{"formula": "NbSn2Se2S4", "sg": "C2/m", "xc": "DFT (LDA)", "N(E) within ~0.4 eV of EF [states/eV per atom]": 0.332}
{"formula": "Sc3Pd2Ni", "sg": "P4/mmm", "case": "Co substituting for Pd, 1 in 8", "xc": "DFT-HSE06", "N(E) within ~0.4 eV of EF [states/eV per atom]": 0.512}
{"formula": "TiNb2Ga4", "sg": "I4/mmm", "case": "neutral point defect V(Ti), 28-atom simulation cell", "xc": "SOGGA", "N(E) within ~0.4 eV of EF [states/eV per atom]": 0.481}
{"formula": "GeSi11C2", "sg": "Cm", "case": "neutral C vacancy (site 1 of 2), 28-atom cell", "xc": "DFT-HSE06", "remark": "doubtful: a label or description may not fit the structure that was computed", "N(E) within ~0.4 eV of EF [states/eV per atom]": 0.106}
{"formula": "WNiP", "sg": "P31m", "case": "As substituting for P (3-fold site), 1 in 9", "xc": "DFT-r2SCAN", "N(E) within ~0.4 eV of EF [states/eV per atom]": 0.563}
{"formula": "PtPd4Cu3", "sg": "Pmma", "case": "neutral point defect Pt(Cu) (site 1 of 3), 32-atom simulation cell", "xc": "DFT-r2SCAN", "N(E) within ~0.4 eV of EF [states/eV per atom]": 0.898}
{"formula": "RhPt2Cu8", "sg": "C2/m", "xc": "r2SCAN+rVV10", "N(E) within ~0.4 eV of EF [states/eV per atom]": 0.522}
{"formula": "TiCoSn", "sg": "P63/mmc", "case": "neutral point defect V(Co), 36-atom simulation cell", "xc": "DFT-HSE06", "N(E) within ~0.4 eV of EF [states/eV per atom]": 0.589}